DFT results

1. La<sub>4</sub>Sr<sub>3</sub>O<sub>9</sub> (22-1) in Cc, no. 9: r2SCAN γ<sub>surf</sub> 0.87 J m⁻²
2. Ir<sub>2</sub>W (130) in Cmcm, no. 63: r2SCAN γ<sub>surf</sub> 3.19 J m⁻²
3. Al<sub>3</sub>Cu<sub>2</sub>Sr in P6/mmm, no. 191: r2SCAN spin polarization P of the electric current (P < 0 for minority spin) 0.00 %, ω<sub>p</sub>,min over all directions 5.28 eV, ħω_p (largest principal component) 5.32 eV, bulk resistivity times mean free path, ρ<sub>0λ</sub> 15.6 10⁻¹⁶ Ω m², ρ<sub>0λ</sub> along the optimal transport axis 15.4 10⁻¹⁶ Ω m², resistivity–mean free path product along the least favorable axis 16.0 10⁻¹⁶ Ω m²
4. TaScGe in P4/nmm, no. 129: r2SCAN cell volume per atom 18.9 Å^3/atom
5. Sn<sub>2</sub>RuLu<sub>2</sub> in C2/m, no. 12: r2SCAN magnetic moment 0.00 μB/atom
6. Ge<sub>2</sub>Se<sub>3</sub> in R-3m, no. 166, neutral Se vacancy (V<sub>Se</sub>): r²SCAN+rVV10 M<sub>tot</sub>(with vacancy) − M<sub>tot</sub>(pristine) 0.00 μB
7. Al<sub>3</sub>AgAs<sub>2</sub>Se<sub>2</sub> in P-4m2, no. 115: r²SCAN+rVV10 cell volume per atom 23.5 Å^3/atom
8. In2Te5(I) in Cc: r²SCAN+rVV10 volumetric mass density 5.85 g cm⁻³, energy above the lowest-energy combination of other phases -7 meV per atom, atomisation energy per atom 2.83 eV per atom